Simulation summary

r²SCAN gives UNiGa5 (space group No. 123) (remark: not the ground state; doubtful; without LO-TO splitting) a top zone-centre optical mode of 232 1/cm.
PBEsol gives Pd3Se4 (space group No. 227) (remark: without LO-TO splitting) a top zone-centre optical mode of 244 1/cm.